First-principles data

r²SCAN+rVV10 predicts that H$_{2}$O adsorbed on the Pt(111)(2×2)-O surface with O in fcc hollows at 1/4 ML (non-dissociative adsorption, θ = 0.94 nm⁻²) has a shortest bond from adsorbate O to surface Pt of 2.32 Å and a largest change in O-H bond length on adsorption of 0.009 Å.